one Ne atom on free-standing graphene with a divacancy; rev-vdW-DF2 on r2SCAN+rVV10 geometries (remark: r2SCAN+rVV10 missed its lab check on the few such cases measured); physisorption energy (negative if bound) -0.039 eV